First-principles data

compound, symmetry, functional, Poisson's ratio (Voigt–Reuss–Hill average), polycrystalline longitudinal elastic wave velocity vl [km/s], polycrystalline shear wave velocity [km/s], Debye temperature (elastic) [K]
Mn3Co2Te6, R-3, DFT-PBEsol, 0.260, 3.779, 2.154, 263.4